Formula; Symmetry; Case; Functional; Remark; Result
α-quartz SiO2(0001) surface with a geminal silanol density of 9.7 nm⁻²; -; ordered monolayer of the aminosilane C11H19NSi (O-H* + R-SiMe2(NMe2) → O-SiMe2R* + HNMe2, R = benzyl), Γ = 3.25 molecules nm⁻², 2/cell; rev-vdW-DF2; this kind of calculation missed its lab check; adlayer thickness from the outermost atom of the uncoated surface to that of the adsorbates, disregarding hydrogen 6.6 Å
amorphous In-Ga-Zn oxide (In:Ga:Zn = 2:1:1); -; "O atom (bonded to 4 In; 2.73 Å from the defect) at an O vacancy holding two H (charge 0; as two H on metals; the missing O was bonded to 3 In; nearest metals In at 1.9 Å, In at 2.1 Å, In at 2.3 Å, In at 3.1 Å and Ga at 3.4 Å)"; DFT-r2SCAN; "such values missed their lab check; a learned potential made the glass; the sign means little, as η is near 1"; "C_Q (e²qQ/h) of ¹⁷O 3.11 MHz; η (EFG) 0.93"
the reaction Ru(PF3)5* → Ru(PF3)4* + PF3* on Ru(0001) precovered with 1.9 PF3 per nm²; -; 1.59 nm² cell; RPBE//rev-vdW-DF2; "any barrier to entering the layer is left out; the saddle is mainly another motion than the bond's breaking; further bonds break past the saddle"; transition-state level on the energy profile, with the gas-phase reactant as zero 2.09 eV
cubic yttrium sesquioxide; -; O–Al defect pair (O_i–Al_Y), charge 0, C1 symmetry, local vibrational mode: the highest of 2, mainly a stretch of O-O; HSE06 at r2SCAN's lattice; its lab check passed, but had no case like this; ν_harm 974 cm^-1
gaseous In(MeCp)Me; -; name: methyl(methylcyclopentadienyl)indium; G0W0@ωB97X-D3(BJ)//ωB97X-D3(BJ); not checked against measurements; "vertical ionization energy from occupied level 19 (counted from the HOMO, degenerate levels as one) 21.7 eV; vertical ionization energy from occupied level 20 (counted from the HOMO, degenerate levels as one) 21.9 eV; vertical ionization energy from occupied level 21 (counted from the HOMO, degenerate levels as one) 23.6 eV; vertical ionization energy from occupied level 22 (counted from the HOMO, degenerate levels as one) 23.6 eV; vertical ionization energy from occupied level 23 (counted from the HOMO, degenerate levels as one) 23.8 eV; vertical ionization energy from occupied level 24 (counted from the HOMO, degenerate levels as one) 23.8 eV"
gaseous S(NEt2)2; -; name: bis(diethylamido)sulfur; G0W0@ωB97X-D3(BJ)//ωB97X-D3(BJ); -; "vertical ionization energy from occupied level 1 (counted from the HOMO, degenerate levels as one) 8.4 eV; vertical ionization energy from occupied level 2 (counted from the HOMO, degenerate levels as one) 8.5 eV; vertical ionization energy from occupied level 3 (counted from the HOMO, degenerate levels as one) 8.9 eV; vertical ionization energy from occupied level 4 (counted from the HOMO, degenerate levels as one) 11.6 eV; vertical ionization energy from occupied level 5 (counted from the HOMO, degenerate levels as one) 12.2 eV; vertical ionization energy from occupied level 6 (counted from the HOMO, degenerate levels as one) 12.4 eV"
initially bare rutile GeO2(110), after adsorbing 1.9 HF per nm²; -; 1.07 nm² cell; HSE06//r2SCAN+rVV10; sensitive to the slab's thickness; change in the vacuum level from the unmodified surface, with potentials aligned deep in the slab -0.23 eV
Mo(110) (clean surface); -; "N atom (bonded to 2 C and Hf; one of 2 alike) of intact adsorbed HfCp(NMe2)3, areal coverage of 0.89 per square nanometer"; RPBE ΔSCF on r2SCAN+rVV10 geometries; "not checked against measurements; partly dissociated, with a bond stretched by over 18%"; core-level N 1s binding-energy shift (relative to N bonded to 2 C and Hf in gaseous HfCp(NMe2)3, a mean over 3 such atoms, after adding the adsorbate-free surface's work function) -0.46 eV
monoclinic (P21/c) Hf0.5Zr0.5O2 with La on 6.25% of the cation sites, Gd on 6.25% of the cation sites and compensating vacancies on 3.12% of the O sites; -; stress-free, one quasi-random Hf14Zr14La2Gd2O62 cell; DFT-PBEsol; -; "direction-averaged clamped-strain static permittivity 20.6; smallest principal component of the clamped static dielectric tensor 17.6; intermediate principal component of the static permittivity tensor (clamped) 21.6; highest principal component of the static clamped-strain permittivity 22.7"
4H-carborundum; -; H–Be defect pair (H_i–Be_Si), 4H polytype, charge -1, on the Si site with 4 C at 1.89 to 1.90 Å, atom: C with 1 H at 1.08 Å and 3 Si at 1.86 Å, 1.1 Å from the defect; HSE06 ΔSCF on r2SCAN geometries; "such values missed their lab check; it made C-H's shift too negative"; "carbon 1s core-electron binding energy minus its value at the same site in the defect-free lattice -0.27 eV; C 1s core-level binding energy shift relative to the average over C sites in the perfect crystal -0.29 eV"
wurtzite ZnO co-doped with Li (16.7% of cation sites) and Ga (16.7% of cation sites); -; σ = 0, single SQS configuration, Zn32Li8Ga8O48; r2SCAN+rVV10; not checked against measurements; thickness-extensional coupling factor squared, k_t² 10.5 %
amorphous Ga2O3; -; Ga atom (bonded to 4 O at 1.82 to 1.85 Å), defect-free, quenched sample 8; LAK on r2SCAN geometries; "such values missed their lab check; a learned potential made the glass"; ⁷¹Ga quadrupolar coupling constant C_Q -12.1 MHz
bond-breaking step that turns adsorbed Hf(NH2)I3 into adsorbed Hf(NH2)I2 plus iodine adatom on Hf/N-terminated HfN(100); -; -; r2SCAN+rVV10//rev-vdW-DF2; this method puts whole depositions too far uphill; ΔrE for separately adsorbed species 0.44 eV
the reaction Rh(CH2CHCH2)3* → Rh(CH2CHCH2)2(CH2CHCH)* + H* on Rh(211) precovered with 7.9 NH per nm²; -; 1.78 nm² cell; harmonic transition-state theory on optB88-vdW//rev-vdW-DF2; "the same calculation in rev-vdW-DF2 missed its lab check on clean surfaces' barriers; the layer rearranges into a higher form than its reference, and a lower one may exist; the barrier may be too low, as DFT didn't follow the whole path; may be too fast, as any rise to the separated fragments isn't counted"; log10 of the reactive sticking probability at 300 °C, assuming no blocking by the layer -0.5
bare Cu(100); -; "Si atom (in SiH3; bonded to 3 H, and to 4 Cu of the surface; one of 2 alike) of reacted Si2H6 (split into 2 × SiH3 (on Cu)), coverage 0.99 per nm²"; r2SCAN ΔSCF on r2SCAN+rVV10 geometries; "not checked against measurements; other products may be lower"; "work-function-corrected Si 2p3/2 BE shift (adsorbate-free surface Φ added) relative to Si bonded to 3 H and Si in gas-phase Si2H6 -2.02 eV; silicon 2p3/2 binding energy shift excluding final-state relaxation (measured from Si with 3 H and one Si as bonded neighbours in Si2H6 vapour, aligned to the vacuum level by adding the adsorbate-free work function) 1.11 eV; final-state contribution ΔE_final to the Si 2p3/2 BE shift from Si bonded to 3 H and Si in gaseous Si2H6 (vacuum-referenced by adding the adsorbate-free surface's work function) -3.13 eV"
reaction Ni(Me-amd)2* → Ni(Me-amd)* + Me-amd* on Al/Ni-terminated NiAl(110) precovered with 7.3 CH3 per nm²; -; 1.64 nm² cell, Me-amd: N,N'-dimethylacetamidinate; r2SCAN+rVV10//rev-vdW-DF2; "the same calculation in rev-vdW-DF2 missed its lab check on clean surfaces' barriers; it binds differently on the clean surface"; TS energy shift, covered minus clean surface, gas-referenced 1.79 eV
SiH2CH3 adsorbed on Si-terminated PtSi(011) (axes b < a < c) precovered with 15.8 Si per nm²; -; 1.58 nm² cell; rev-vdW-DF2; "this method missed its lab check on clean surfaces; the surface itself rearranges; the layer rearranges into a lower form than its reference; the search may have missed a lower arrangement of the layer"; "reaction energy to form it from the gases CH4, SiH4 and H2 -0.72 eV; ΔE_ads relative to the clean surface (positive = weaker adsorption) 0.05 eV"
gaseous Co(CH3)Cp; -; -; ωB97M-V//ωB97X-D3(BJ); -; ground-state multiplicity 4
O vacancy with added 2 H near the interface of SiO2 on the polar faces of 4H-SiC; -; in a-SiO2 2.6 Å from interface 1, the Si-face 4H-SiC(0001)/a-SiO2 interface; DFT-r2SCAN; "one site in one model; a metastable level in HSE06; includes a wider rearrangement of the stack; its rebonding leaves an atom further out short of a bond; the same calculation in HSE06 missed its lab check"; "thermodynamic charge-state transition energy (+2/+1) measured from the valence band top of 4H-SiC 0.69 eV; thermodynamic charge-state transition energy (+1/0) measured from the valence band top of 4H-SiC 0.60 eV"
initially bare Si(100), with buckled dimers (p(2×2)), then modified (added HBr: 5.1 per nm²); -; recoil ejection of H from the surface, kick along the outward normal to the H atom, which has 1 H-Si bond to the surface and lies 1.07 Å below the highest atom, 1.18 nm² cell at 0 K; r2SCAN+rVV10 on r2SCAN geometries; the same calculation in r2SCAN missed its lab check on differences between elements' cohesive energies; vertical dissociation energy for removing a neutral hydrogen atom at fixed geometry 3.60 eV
SnSe2-supported SnSSe layer (S-Sn-Se upward) in AbC AcB registry; -; stacking listed bottom to top, anions in uppercase, layers strained to a common in-plane lattice constant; rev-vdW-DF2 with spin-orbit coupling; not checked against measurements; "absolute Γ-point VBM position (referenced to the vacuum above) -5.742 eV; projected weight of the highest-energy valence band state on layer 1 from the bottom 100 %; projected weight of the highest-energy valence band state on layer 2 from the bottom 0.00 %; conduction band minimum at M relative to the top vacuum level -5.388 eV; proportion of the conduction-band-edge state localised in layer 1 from the bottom 13 %; proportion of the conduction-band-edge state localised in layer 2 from the bottom 87 %"
interstitial hydrogen in amorphous tin zinc oxide (Sn:Zn = 1:1); -; defect charge -1, Sn–H bond of 1.72 Å, H to nearest O 2.40 Å; DFT-r2SCAN; "a learned potential made the glass; this method's wavenumbers just missed their lab check"; "highest harmonic wavenumber of H 1888 cm^-1; QB(H) -0.38 e"
wurtzite Al0.67Sc0.33N(0001) capacitor with short-circuited Mo(110) electrodes; -; 8 cation planes thick, ordered alloy with zigzag chains of the rarer cation, bcc Mo strained to fit the film, abrupt single-domain model, with 1 N removed and 1 O added for each outermost cation at its top interface, polarized away from the top interface, planes counted from the interface that the polarization points away from; r2SCAN+rVV10; not checked against measurements; "average cation Bader charge in cation layer 7 2.22 e; average cation Bader charge in cation layer 8 2.04 e"
wurtzite zinc monoxide; -; Na–N defect pair (Na_Zn–N_O), charge +2, spin 1, about C1 symmetry, nucleus: Na with 3 O at 2.13 to 2.21 Å and 1 N at 2.77 Å, part of the defect, 2.77 Å from the atom with the most spin; DFT-HSE06; the isotropic part lacks core polarization; "²³Na Fermi contact term 3.47 MHz; b(²³Na) [A∥ = a + 2b] 1.29 MHz"
gaseous AlMe2(PH3); -; name: dimethyl(phosphine)aluminium; ωB97M-V//ωB97X-D3(BJ); -; ⟨r²⟩^(1/2) of the extra electron's orbital in the dissociated anion 2.3 Å
bare TiN(100); -; "surface N atom (bonded to 5 Ti, and to Ta of the adsorbate; 0.1 Å above the adsorbate-free surface's top heavy atom) beside intact adsorbed TaF5, coverage 0.86 per nm²"; PBEsol ΔSCF on r2SCAN+rVV10 geometries; its lab check passed, but had no case like this; "BE(N 1s) relative to the Fermi edge with single-line experimental calibration 397.83 eV; N 1s chemical shift referenced to the substrate's own N 1s line 0.40 eV"
B atom inserted into amorphous TiN; -; initial guess: largest voids, structure relaxed, mean across sites; DFT-r2SCAN; "this method missed its lab check; a learned potential made the glass; some hops don't start from their lowest state; an estimate, as the glass settled further at some sites; single hops understate the barrier to diffusion"; saddle-point solution energy of the lowest-barrier hop vs. bulk B 1.68 eV
bare θ-TaN(0001), ending in Ta; -; "surface Ta atom (bonded to H and 3 N, and to C of the adsorbate; level with the adsorbate-free surface's top heavy atom) beside reacted SiMe3(NMe2) (split into C4H12NSi (on Ta), CH2 (on Ta) and H (on Ta)), coverage 1.12 per nm²"; RPBE ΔSCF on r2SCAN+rVV10 geometries; "its lab check passed, but had no case like this; the surface is metastable, as it has a lower form; its calibration, in a metal, may not carry over; other products may be lower"; BE(Ta 4f7/2) relative to the Fermi edge with single-line experimental calibration 22.75 eV
Mg/Sn co-substituted AlN in the layered hexagonal phase, kept flat, with cation-site fractions of 25% and 25%, respectively; -; σ = 0, single SQS configuration, Al24Mg12Sn12N48; DFT-r2SCAN; not checked against measurements; "lattice parameter a 3.464 Å; c-axis lattice parameter 4.398 Å"
hexagonal lanthanum sesquioxide; -; Y dopant on a La site, charge -1, spin 1/2, about Cs symmetry, nucleus: La with 7 O at 2.32 to 2.75 Å, 3.87 Å from the atom with the most spin; DFT-HSE06; "hardly checked against measurements for such a metal; the defect's images may have set the spin's place; the orbital term is left out, and may be large; the isotropic part lacks core polarization"; "¹³⁹La Fermi contact hyperfine coupling 14.7 MHz; b(¹³⁹La) (A∥ = a_iso + 2b) 0.36 MHz"
aqueous reaction Hf(OSiH3)2(OH)-OSiH3 + HF (Hf–O cleavage, Hf silicate cluster model); -; pathway with the entering group first bound to the metal, at 1 M etchant with 3 more explicit waters; LC-ωPBE-D3(BJ)/SMD//B3LYP-D4; "this method missed its lab check; includes the metal's uptake of water; the metal may hold too few waters; forms with a further bridge, which can be much lower, were left out"; "relative Gibbs energy of the pre-reactive complex (25 °C, separated reactants as zero) -55.3 kJ/mol; free energy of the Hf–F bond-forming transition state TS1 relative to the isolated reactants at 25 °C -8.3 kJ/mol; Gibbs free energy of the first intermediate (bond intact, new non-water ligand on the metal) relative to the separated reactants at 25 °C -83.4 kJ/mol; free energy of the second transition state (3 hydrogen transfers) with respect to the isolated reactants at 25 °C -55.8 kJ/mol; relative free energy of the bond-intact second intermediate bearing a new non-aqua ligand on the metal (25 °C, sum of isolated reactants set to zero) -58.1 kJ/mol; free energy at 25 °C of the third activated complex (cleavage of the Hf-O bond) with the separated reactants taken as zero -21.4 kJ/mol"
α-aluminum(III) oxide; R-3c; As dopant on an Al site, net magnetization 0 μB (q = -2), 1 μB (q = -3); DD-r2SCAN; one charge is never the lowest (negative U); "trap level Et − Ev (-2/-3) 8.66 eV; trap depth Ec − Et (-2/-3) 1.49 eV"